First-principles data

[GFN1-xTB (tight binding)] GeSi7 (P-4m2): elastic tensor component C33 = 125.2 GPa, elastic tensor component C44 = 54.52 GPa, VRH Poisson's ratio = 0.274, empirically predicted hardness H_V = 6.693 GPa, speed of sound (longitudinal, polycrystalline) = 7.523 km s⁻¹, polycrystalline shear wave velocity = 4.200 km s⁻¹